Calculated properties

When a Ga atom (neighbours O at 1.87, 1.88, 1.95 and 2.01 Å; H at 2.12 Å; nearest metal Ga at 2.63 Å; 1.9 Å from the defect) at an O vacancy holding one H (charge 0; as H on metal; the missing O was bonded to 3 Ga; nearest metals Ga at 1.7 Å, Ga at 1.9 Å, Ga at 2.1 Å, Ga at 2.8 Å and Ga at 3.1 Å) in amorphous Ga<sub>2</sub>O<sub>3</sub> is calculated with HSE06 on r2SCAN geometries (remark: a learned potential made the glass; this form is never the stable one in HSE06), the integrated s spin density within the atom's PAW sphere is 0.062 electrons, the p component of the local spin magnetization in the PAW sphere is 0.047 electrons and the d-orbital spin population in the atom's PAW sphere is 0.015 electrons.